DFT results

At the r²SCAN+D4 level, C6H6In2F2O4 in P-1, #2 shows an electron effective mass m* of 0.97 m0. At the hybrid DFT (HSE06) level, Mg6CuGa2 in P-62m shows a calculated VBM–CBM gap of 0.00 eV.